Q: What does r²SCAN give for Ti6O11 (C2/m)?
A: The formation energy is -3.21 eV/atom.
In experiments on Ti6O11 (P-1), the formation enthalpy is -3.1996 eV/atom (298 K).

Task: estimate the r²SCAN result for the lutetium bismuth scandium oxide LuBi2ScO8 (C2/c).
Answer: formation energy -2.16 eV/atom

Q: What does r²SCAN give for CsPt5SnTe2 (P4/mmm)?
A: The formation energy is -0.47 eV/atom.

Q: What does HSE06 give for In4AlAs5 (I-4)?
A: The formation energy is -0.40 eV/atom.

Task: estimate the r²SCAN result for the gadolinium hafnium niobium oxide GdHf6NbO16 (P1).
Answer: formation energy -3.67 eV/atom

Task: estimate the r²SCAN result for YTm2SiO5N (Cmc21).
Answer: formation energy -3.41 eV/atom

Q: What does r2SCAN+U give for the cobalt vanadium oxide Co3V2O8 (R-3m)?
A: The formation energy is -1.90 eV/atom.

Task: estimate the HSE06 result for CuBi6Ag5Cs12Br36 (C2/m).
Answer: formation energy -1.24 eV/atom

Q: What does r2SCAN+rVV10 give for Sr4PtBO3N (Imm2)?
A: The formation energy is -2.02 eV/atom.

Q: What does HSE06+D3 give for Be2GeSiP4 (I-42m)?
A: The formation energy is -0.39 eV/atom.

Task: estimate the r2SCAN+rVV10 result for Sr3Rh3Zn intermetallic (Cmcm).
Answer: formation energy -0.32 eV/atom

Q: What does r2SCAN+rVV10 give for MgOHF (R-3m)?
A: The formation energy is -2.61 eV/atom.

Q: What does r²SCAN give for the iron silicide Fe3Si (Pm-3n)?
A: The formation energy is -0.22 eV/atom.
In experiments on Fe3Si (Fm-3m), the formation enthalpy is -93.8 kJ/mol (298 K).

Task: estimate the r²SCAN result for the barium tantalum oxide Ba5Ta4O14 (Amm2).
Answer: formation energy -3.17 eV/atom

Task: estimate the r2SCAN+rVV10 result for the barium bismuth selenide Ba4Bi2Se (I-42d).
Answer: formation energy -1.53 eV/atom

Q: What does revTPSS give for Rh2NbIn (I4/mmm)?
A: The formation energy is -0.48 eV/atom.